formula; symmetry; theory; Hill shear modulus [GPa]; Young's modulus (Voigt–Reuss–Hill average) [GPa]; max. Γ phonon freq. (computed cell) [cm⁻¹]; mixing energy relative to Nb₅MoSi₂ and Ti₅MoSi₂ in the P-4m2 structure [meV per atom]; Poisson's ratio (Hill); polycrystalline longitudinal sound velocity [km s⁻¹]
MoNbSi₂Ti₄; Pm; PET-MAD-S 1.6 (machine-learned potential); 75.54; 192.8; 315.4; -18.54; 0.276; 6.417